r2SCAN+rVV10 run on Sm4O4Se3 (space group Amm2, No. 38) (remark: 4f moments left out) finished: net magnetization = 0.0 μB per atom
an optimally tuned hybrid (PBE-based, with a spin-orbit correction) run on CsYZnTe3 (space group Cmcm, No. 63) finished: calculated energy difference ΔE_g between the smallest direct and fundamental band gaps using the optimally tuned (OT) hybrid = 0.05 eV
GGA-PBEsol run on BaRuGa3 (space group Pm-3m, No. 221) finished: calculated band-gap energy = 0.0 eV
r²SCAN run on Zr2Mn3Ir (space group R-3m) finished: formation energy E_f of the most favorable swap defect between two different elements = 0.42 eV
r²SCAN run on GaOsO4 (space group I4_1md, No. 109) finished: volume = 10 A^3/atom
PBE0 run on Mg3BN3 (space group P6_3/mmc, No. 194) finished: net magnetization = 0.0 μB per atom
r2SCAN+rVV10 run on HfNi3(0001) surface (space group R-3m, No. 166), spin-unpolarized finished: surface energy = 2.6 J/m²
G0W0@r2SCAN run on Li2InAlTe4 (space group I-4), start: r²SCAN finished: lowest direct r2SCAN+G0W0 bandgap = 3.36 eV, r2SCAN-based G0W0 direct–fundamental gap difference = 0.30 eV
r²SCAN run on NaIrGe (space group P4/nmm, No. 129) finished: shear modulus μ = 36 GPa, Young modulus = 90 GPa
r2SCAN+rVV10 run on CsCuTeS3 (space group P2_13, No. 198) finished: mass density = 3.73 g/cm3, ΔE vs. competing phases = 7 meV per atom, cohesive energy E_c = 3.33 eV/atom
r2SCAN with the RPA's correction run on W (space group Im-3m, No. 229) finished: RPA-corrected mean E_vac for a set of vacancies = 4.09 eV
G0W0@r2SCAN run on Ca2SbH (space group P4/nmm) finished: bandgap calculated with G0W0 = 1.52 eV